First-principles data

With PBEsol on HSE06 geometries, we obtain for a zinc–zinc defect pair (ZnGa–ZnGa) in β-Ga$_2$O$_3$ (space group C2/m) (charge -1, spin 1/2, on the Ga site with 4 O at a mean 1.84 Å and the Ga site with 4 O at a mean 1.84 Å, about Cs symmetry, nucleus: Ga with 4 O at 1.83 to 1.87 Å, 3.55 Å from the atom with the most spin, mean of 2 alike) a ⁶⁹Ga quadrupolar coupling constant C$_Q$ of 14.6 MHz and a Voronoi atomic spin population ρ of 0.000 electrons. Calculations on an iron–phosphorus defect pair (FeGa–PN) in GaN (charge -1, spin 2, about Cs symmetry, nucleus: Ga with 3 N at 1.95 Å and 1 P at 2.20 Å, 3.75 Å from the atom with the most spin) with HSE06 yield a ⁶⁹Ga quadrupolar coupling constant C$_Q$ of -11.2 MHz, an electric field gradient asymmetry parameter of 0.24, a Voronoi atomic spin population ρ of 0.005 electrons, a s-orbital spin population in the atom's PAW sphere of -0.002 electrons, a net p-electron spin within the atom's projector augmented-wave sphere of -0.001 electrons and a d-orbital spin population in the atom's PAW sphere of 0.002 electrons.